Within DD-r2SCANH, RbZn<sub>4</sub>P<sub>3</sub> (R-3m, no. 166) is found to have a calculated largest gap near E<sub>F</sub> of 1.255 eV and a calculated ε(lowest unoccupied) − ε(highest occupied) of 1.255 eV. Within MS-PBEl, the (110) surface of YScPd2 (P4/mmm) (4.7 Å film) (remark: doubtful) is found to have a near-Fermi-level density of states (DOS, window half-width ≈ 0.2 eV) of 0.793 states/eV per atom. Within MACE-MPA-0 (machine-learned potential), a 2D form of Ta<sub>2</sub>Mo<sub>3</sub>S<sub>10</sub> (Cm, no. 8) (1L nanosheet) (remark: doubtful: it includes the strain energy of another functional's geometry) is found to have an enthalpy of formation of -0.9 eV/atom. A Cl<sub>F</sub> center (next to 1 Au) in CuAuF<sub>5</sub> (C2/c, no. 15) (1 in every 20 substituted) was studied in r2SCAN+rVV10, where its net spin magnetisation per cell equals 4 Bohr magnetons and its largest local magnetic moment (spin contribution) equals 0.775 Bohr magnetons. Sc4IrCo2 (R-3m) was studied in r²SCAN, where its lattice parameter along the a axis equals 4.423 Å, its unit cell dimension c equals 21.48 Å, its ρ equals 6.708 g cm⁻³, its average nearest-neighbor distance ⟨d<sub>NN</sub>⟩ equals 2.680 Å and its shortest interatomic distance d<sub>min</sub> equals 2.654 Å. A neutral V<sub>Ca</sub> center (8-fold site) in CaGe<sub>2</sub> (calcium digermanide) (P-3m1, no. 164) (cell size N<sub>atoms</sub> = 36) was studied in r2SCAN+SOC, where its near-Fermi-level density of states (DOS, window half-width ≈ 0.4 eV) equals 0.143 states/eV per atom. Within DFT-LDA, the (10-10) surface plane of Y<sub>3</sub>RhGa<sub>3</sub>Sn<sub>2</sub> (P-62m, no. 189) (film thickness 12.4 Å) is found to have a work function of 3.3 eV. TaMo2ReSe8 (Pmm2, no. 25) was studied in MS-B86bl, where its near-Fermi-level density of states (DOS, window half-width ≈ 0.4 eV) equals 0.406 states/eV per atom. A neutral V<sub>S</sub> center in ZrAsS (C2/m, no. 12) (30-atom cell, chemical potentials of the pure elements) was studied in rMS-RPBEl (remark: doubtful: it includes the strain energy of another functional's geometry), where its formation energy equals 2.7 eV. La<sub>4</sub>YAu<sub>5</sub> (P4/mmm, no. 123) was studied in SevenNet-0 (machine-learned potential), where its enthalpy of formation equals -0.8 eV/atom. P substituting for S (site 4 of 8) in WMo4S8Se2 (Cm) (1 in 24) was studied in r2SCAN+rVV10, where its lattice parameter along the a axis equals 5.556 Å, its b-axis lattice constant equals 3.208 Å, its unit cell dimension c equals 30.99 Å, its average nearest-neighbor distance at the 3-coordinate dopant site equals 2.421 Å and its change in average atomic volume equals -0.898 %. Within r²SCAN, the (110) surface plane of Lu<sub>2</sub>Zr<sub>2</sub>O<sub>7</sub> (C2/m, no. 12) (film thickness 5.4 Å) is found to have an electron affinity χ of 3.0 eV. Within GGA-PBEsol, the (100) surface plane of MoP<sub>2</sub> (molybdenum diphosphide) (Cmc2<sub>1</sub>, no. 36) (film thickness 7.8 Å) is found to have a work function of 4.4 eV. The (110) surface of CrRh (P4/mmm) (5.5 Å film) was studied in r2SCAN+rVV10 (remark: doubtful: it includes the strain energy of another functional's geometry), where its surface energy equals 2.1 J/m2. Al2BAs3 (I-4m2) was studied in HSE, where its calculated direct gap E<sub>g</sub>,dir equals 1.606 eV. Within HSE06+D3(BJ), a neutral Hf<sub>i</sub> center in Hf<sub>3</sub>ZrSe<sub>3</sub>Te<sub>5</sub> (P3m1, no. 156) (48-atom cell, chemical potentials of the pure elements) (remark: doubtful: it includes the strain energy of another functional's geometry) is found to have a formation energy of -0.5 eV. Within PBEsol+U, Ta substituting for U in Cs2UBr6 (Fm-3m) (1 in 4) is found to have a net spin magnetisation per cell of 7 Bohr magnetons and a largest local magnetic moment (spin contribution) of 1.933 Bohr magnetons. Within HSE, the (101) surface of CsCuF3 (P4/mbm) (8.4 Å film) is found to have a largest local magnetic moment (spin contribution) of 0.822 Bohr magnetons. Within MACE-MPA-0 (machine-learned potential), P substituting for S (next to 2 Ca and 4 Ge) in Ca3GeS4 (Pmm2) (1 in 16) is found to have a substitution energy of 1.3 eV. A neutral Ti<sub>V</sub> center (site 4 of 4) in Ti<sub>2</sub>V<sub>8</sub>GeSi<sub>5</sub> (P1, no. 1) (cell size N<sub>atoms</sub> = 32) was studied in GGA-PBEsol (remark: doubtful: it relaxed to a cell whose proportions differ from the given one's by over 8%), where its near-Fermi-level density of states (DOS, window half-width ≈ 0.4 eV) equals 0.806 states/eV per atom. Within HSEsol, the (11-20) surface plane of MgCu<sub>2</sub>Se<sub>2</sub> (R-3m, no. 166) (film thickness 11.7 Å) is found to have an ionization potential of 5.6 eV. Within GGA-PBEsol, the (100) surface plane of HfAsP (P4/nmm, no. 129) (film thickness 14.3 Å) is found to have a work function of 4.3 eV. Sr<sub>2</sub>Cu<sub>2</sub>ZnO<sub>2</sub>S<sub>2</sub> (I4/mmm, no. 139) was studied in DFT-LDA (remark: doubtful: it includes the strain energy of another functional's geometry), where its enthalpy of formation equals -1.7 eV/atom. Within GGA-PBEsol, a neutral V<sub>N</sub> center in Ti<sub>4</sub>AlAsN<sub>2</sub> (P-6m2, no. 187) (32-atom cell, chemical potentials of the pure elements) is found to have a formation energy of 4.7 eV. Within PET-OMAD-S (machine-learned potential), the (101) surface plane of Nb<sub>5</sub>Ir<sub>4</sub>Pd (P4/mmm, no. 123) (film thickness 8.4 Å) is found to have a surface energy of 2.7 J/m2. Within HSE, CsAsH (C2/m) is found to have a lattice parameter along the a axis of 12.37 Å, a b-axis lattice constant of 5.678 Å, a unit cell dimension c of 5.217 Å, a ρ of 3.785 g cm⁻³, an average nearest-neighbor distance ⟨d<sub>NN</sub>⟩ of 2.059 Å and a lattice angle β of the conventional cell of 89.25 deg. A Ge<sub>Al</sub> center (site 2 of 2) in In<sub>2</sub>AlP<sub>3</sub> (Pm, no. 6) (1 in every 4 substituted) was studied in vdW-DF-C09, where its calculated largest gap near E<sub>F</sub> equals 0.385 eV and its calculated ε(lowest unoccupied) − ε(highest occupied) equals 0.000 eV. Ir<sub>3</sub>Rh<sub>3</sub>Co<sub>10</sub> (C2, no. 5) was studied in PET-OMat-S (machine-learned potential), where its volume equals 12 Å³ per atom. MgSnAt4 (C2/m) was studied in rVV10, where its enthalpy of formation equals -0.8 eV/atom. CuTiO<sub>3</sub> (copper(II) titanate) (P-1, no. 2) was studied in HSE, where its calculated largest gap near E<sub>F</sub> equals 3.454 eV, its calculated ε(lowest unoccupied) − ε(highest occupied) equals 3.454 eV and its largest local magnetic moment (spin contribution) equals 0.757 Bohr magnetons. KAgF<sub>4</sub> (potassium tetrafluoroargentate) (I4/mcm, no. 140) was studied in DD-r2SCANH, where its calculated ε(lowest unoccupied) − ε(highest occupied) equals 6.969 eV. The (100) surface plane of YScCu (P4/nmm, no. 129) (film thickness 11.1 Å) was studied in DFT-LDA, where its work function equals 3.2 eV.